We ran PBEsol on HSE06 geometries on a vacancy of O next to a vacancy of O in InGaZnO4 (space group P2/m) (Ga and Zn ordered in rows, charge +1, spin 1/2, on the O site with 3 In and 1 Zn at a mean 2.12 Å and the O site with 3 In and 1 Zn at a mean 2.12 Å, about C2h symmetry, nucleus: Ga with 5 O at 1.88 to 2.15 Å, 3.62 Å from the atom with the most spin, mean of 4 alike) (remark: this charge is never the stable one) and found that its ⁶⁹Ga quadrupolar coupling constant CQ is 7.39 MHz and its site spin magnetisation (Voronoi-cell integration) is 0.004 electrons. We ran HISS on a single oxygen vacancy near the interface between (100)-oriented orthorhombic HfO2 and the amorphous Al2O3 beneath it (at a depth of 5.9 Å inside the orthorhombic HfO2, measured from interface 1, with 3 Hf nearest neighbours) (remark: one site in one model; the same calculation in HSE06 missed its lab check) and found that its position of the 0/-2 level above the valence-band top of orthorhombic HfO2 is 5.99 eV. We ran optB88-vdW//rev-vdW-DF2 on the surface dissociation step Hf(NH3)I4* + * → Hf(NH3)I3* + I* on Hf/N-terminated HfN(100) (remark: this method puts whole depositions too far uphill) and found that its reaction energy relative to isolated adsorbed species, without coadsorbate interactions is 0.35 eV. When interstitially incorporated O close to where an amorphous Al2O3 film meets bixbyite-phase In2O3(001) (2.7 Å into the amorphous Al2O3 from interface 2, bonded to 1 Al + 1 In + 1 O at charge +2, bonded to 2 Al + 2 In at charge -2, Fermi level at the VBM of bixbyite In2O3, against O2 molecules) is calculated with HISS (remark: one site in one model; includes a wider rearrangement of the stack; the defect moves or rebonds away from this site; not converged with the cell's size; its depth differs with its charge; not checked against measurements), the E_f (q = -2) is 6.86 eV. We ran DD-PBE0 on amorphous indium tin oxide (In:Sn = 9:1 in atomic ratio) with interstitial hydrogen (site-averaged) (remark: a learned potential made the glass; leaves out levels buried in the valence band, so may be too shallow) and found that its Kohn-Sham eigenvalue of the occupied H state minus E_CBM (q = -1) is -2.05 eV. When Sc on Hf's site next to Ta on Hf's site in HfO2 (space group Pca21) (in its lowest form at each charge) is calculated with DD-r²SCAN (remark: not checked against measurements), the relaxation volume for q = +1, EF at the VBM is -2.5 Å³ and the relaxation volume ΔV_rel of the +1 charge state, Fermi energy at the conduction band edge is -0.7 Å³. When solid Cu(C10H12NO)2 (C10H12NO has SMILES CC(C)N=c1cccccc1[O-]) (crystal of discrete molecules, P41212, 4 f.u. per primitive cell) is calculated with PBE0-D4//rev-vdW-DF2 (remark: the same calculation in rev-vdW-DF2 missed its lab check on differences between like compounds), the energy of sublimation in the static-lattice approximation is 142.5 kJ/mol, the sublimation enthalpy ΔH_sub at 298 K is 138.3 kJ/mol and the static sublimation energy (D4 dispersion term only) is 163.8 kJ/mol. When the reaction Co(cyclo[C(CHCH3)CHCHCHCH])* → Co* + cyclo[C(CHCH3)CHCHCHCH]* on Co/Si-terminated CoSi2(110) is calculated with rev-vdW-DF2 (remark: this method missed its lab check; the surface itself rearranges), the intrinsic activation energy of the surface step, from the adsorbed reactant is 0.65 eV. When a C atom (in C2H5Ga; bonded to 2 H, C and Ga) of the adsorbed product of the step O-H* + O-GaEt2* → (O)2GaEt* + C2H6 (earlier: GaEt3 binds at O-H and loses Et as C2H6) on hydroxylated rutile SnO2(110) (OH_t 4.7 nm⁻², OH_br 4.7 nm⁻²) (adsorbate coverage of 0.78 per nm²) is calculated with r²SCAN ΔSCF on r²SCAN+rVV10 geometries (remark: not checked against measurements; the product may have lower forms), the C 1s core-level shift vs. C bonded to 2 H, C and Ga in gas-phase GaEt3 is -0.39 eV, the ΔEIS(C 1s) relative to C bonded to 2 H, C and Ga in GaEt3 gas is 0.69 eV and the final-state (screening) part of the C 1s shift (relative to C bonded to 2 H, C and Ga in gaseous GaEt3) is -1.08 eV. We ran DD-r²SCAN on an oxygen-for-antimony substitution (O_Sb) in gallium(III) antimonide (GaSb) (total spin moment of 0 μB in the +1 charge state and 1 μB in the 0 charge state) (remark: one charge is never the lowest (negative U); such values missed their lab check) and found that its FWHM at 0 K of the luminescence from electron capture by a centre of charge +1 is 0.05 eV. When a gallium-for-silicon substitution neighboring a sulfur-for-oxygen substitution (Ga_Si–S_O) in quartz (silicon(IV) oxide) (space group P3_221, #154) (charge 0, spin 1/2, about C1 symmetry, nucleus: O with 2 Si at 1.59 to 1.62 Å, 3.02 Å from the atom with the most spin) is calculated with r²SCAN on HSE06 geometries (remark: in a test radical the isotropic part was over 25% off the all-electron value), the isotropic ¹⁷O HFCC is -3.95 MHz and the ¹⁷O dipolar hyperfine coupling T (A∥ = a_iso + 2T) is -5.62 MHz. We ran HSE06 on a zinc-for-hafnium substitution (Zn_Hf) in hafnium(IV) silicate (HfSiO4) (space group I4_1/amd, #141) (charge -1, spin 1/2, about Cs symmetry, nucleus: Si with 4 O at 1.57 to 1.67 Å, 1.67 Å from the atom with the most spin) (remark: this charge is never the stable one; the isotropic part lacks core polarization) and found that its ²⁹Si A-tensor principal component of least magnitude is 26.7 MHz, its median-magnitude eigenvalue of A(²⁹Si) is 28.9 MHz and its largest-magnitude principal value of the ²⁹Si hyperfine tensor is 29.3 MHz.